Simulation summary

formula & symmetry & method & remark & result \\
\hline
cubic Fe$_{2}$IrGa & F$\bar{4}$3m, no. 216 & DFT (r2SCAN) & - & largest atomic moment 2.98 μB; magnetisation 1.30 T; size of the spin polarisation at Fermi level 45 %; lead of parallel spins over the best other order 128 meV per magnetic atom \\
Ho5Tl2Ga & I4/mcm & DFT (r2SCAN) & 4f moments left out; the magnetic order is undecided & largest atomic moment 0.09 μB; magnetisation 0.05 T; size of the spin polarisation at Fermi level 48 % \\
hexagonal Ce$_{5}$Ge$_{3}$C & P6$_{3}$/mcm, no. 193 & DFT (r2SCAN) & - & largest atomic moment 0.96 μB; magnetisation 0.22 T; size of the spin polarisation at Fermi level 96 %; lead of parallel spins over the best other order 19 meV per magnetic atom \\
AuZr15O32 & I-42m & DFT (r2SCAN) & - & largest atomic moment 0.99 μB; magnetisation 0.00 T; lead of parallel spins over the best other order -6 meV per magnetic atom \\
LaCu3O4 & Pm-3n & DFT (r2SCAN) & - & largest atomic moment 0.38 μB; magnetisation 0.00 T; size of the spin polarisation at Fermi level 0.00 %; lead of parallel spins over the best other order -10 meV per magnetic atom \\
tetragonal Ca$_{2}$MnGe$_{2}$O$_{7}$ & P$\bar{4}$2$_{1}$m, no. 113 & hybrid DFT (HSE06) & - & largest atomic moment 4.03 μB; magnetisation 0.00 T; lead of parallel spins over the best other order -3 meV per magnetic atom \\
triclinic K$_{4}$Ni$_{3}$O$_{6}$ & P1, no. 1 & r2SCAN+U & - & largest atomic moment 0.79 μB; magnetisation 0.00 T; lead of parallel spins over the best other order -2 meV per magnetic atom \\
cubic FeZn$_{7}$ & Pm$\bar{3}$, no. 200 & DFT (r2SCAN) & - & largest atomic moment 2.85 μB; magnetisation 0.00 T; size of the spin polarisation at Fermi level 0.00 %; lead of parallel spins over the best other order -27 meV per magnetic atom \\